With DFT-PBE, we obtain for Ta2WMo2 (C2/m) a density of electronic states g(E) within roughly 0.2 eV on either side of the Fermi level of 0.499 states/eV per atom.
With DFT (r2SCAN), we obtain for Ruddlesden-Popper Sr2MnO4 (uniaxial [110] strain of +2%, laterally clamped) a nearest-neighbor distance averaged over all atoms of 2.094 Å, a d_min(O–first shell) of 1.913 Å and a longest O–X distance (X = first-shell neighbor) of 1.938 Å.